Simulation summary

HSE06 (CP2K, on a learned potential's structure, mesh: 2) run on Pb hopping along Si⁰-Ge(for Si³⁺)-O at a Si(001)/SiO2 interface, model A (entry 2: Si-Si 2.33 Å, Si-O-Si 124°) at +2.5% strain finished: energy change in the hop = -1.67 eV
r2SCAN (VASP, relaxed) run on Ga_Si at the a-Co0.50Si0.50/Si contact (sample 1, plane 2, site 4, neighbours: 2 Co, 3 Si) finished: segregation energy from the bulk = -0.8 eV, shift of the electron barrier = -0.02 eV, volume added by the dopant = 3.08 Å³
r2SCAN (CP2K, relaxed, force limit: 0.13, mesh: 1) run on B hopping along Si⁰-Si³⁺-O at a Si(001)/SiO2 interface, model A (entry 5: Si-Si 2.33 Å, Si-O-Si 131°) with charge +1 finished: energy change in the hop = 0.370 eV
HSE06 + SOC run on As for Si in the film (site 2, with 1 Ti, 2 Ge and 2 Si as neighbours) at a contact of amorphous Ti0.50(Si,Ge)0.50 on Si0.5Ge0.5, sample 15 finished: segregation energy from the bulk = -0.9 eV, shift of the electron barrier = -0.160 eV
r2SCAN run on Σ11(113) grain boundary in Co with C at interstitial site 1 (2-fold supercell) finished: segregation energy per defect = -0.9 eV, boundary energy = -0.15 J/m², excess volume = 0.161 Å
r2SCAN run on Rh Σ3(111) with substitutional Cl at one expanded GB site and substitutional F at one compressed GB site in a cell of 3 times the boundary area finished: segregation energy per defect = -1.24 eV, boundary energy = -2.00 J/m², excess volume = 2.52 Å, specific resistance = 1.504 fΩ m²
kinetic Monte Carlo on the mean of r2SCAN and BEEF-vdW run on O-covered Pt(111) prepared by dosing 1000 L of O2 at 450 K (remark: a saddle wasn't confirmed) finished: oxygen coverage = 0.09 ML
r2SCAN run on Ru (10-11) grain boundary with C at interstitial site 3 and substitutional S at the tight site finished: segregation energy per defect = -0.78 eV, excess volume = 2.22 Å
HSE06 (VASP, on a learned potential's structure, coarse mesh) run on Σ9(221) CSL boundary in Cu with C inserted interstitially at site 3 finished: segregation energy per defect = -0.31 eV
RPA (VASP, free layers: 2, k points: 16, layers: 4) run on O* on the Ru(0001)-supported W monolayer with +1% applied strain finished: O adsorption energy at 1/4 ML = -4.18 eV
PET-MAD (a learned potential) run on Cu Σ9(114) grain boundary finished: boundary energy = 0.69 J/m², excess volume = 0.160 Å
r2SCAN run on (11-23) grain boundary in Ru with a vacancy at the tight site finished: excess volume = 0.273 Å, specific resistance = 0.792 fΩ m²
BEEF-vdW (VASP, hop ceiling: 0.15) run on O adlayer formed by exposing a monolayer of Rh on Ru(0001) to 10 langmuir of O2 at 450 K finished: adsorption energy of the last O atoms = -1.59 eV, mean O adsorption energy = -1.64 eV
r2SCAN run on arsenic dopant replacing silicon at site 1 of atomic plane 2 (coordinated by 4 Si) at the interface between silicon and amorphous Ti0.50Si0.50, sample 1 finished: volume added by the dopant = 3.67 Å³, energy left once the dopant is taken out = 0.00071 eV, volume change left once the dopant is taken out, in size = 0.15 Å³
CCSD(T) (PySCF, basis: cc-pV(T+d)Z) run on the insertion of AlCl into H3C-SiH3 finished: reaction energy = -63.93 kJ/mol
the mean of r2SCAN and BEEF-vdW run on O* on +6%-strained Cu/Cu/Ni(111) finished: O adsorption energy at 1/4 ML = -1.77 eV, O adsorption energy from 1/4 to 1/2 ML = -0.5 eV, O adsorption energy from 1/2 to 1 ML = 0.94 eV, change in work function at 1/4 ML = 0.95 eV, upright O vibration at 1/4 ML = 429 cm⁻¹, energy of swapping the top two layers under oxygen = 0.00 eV/atom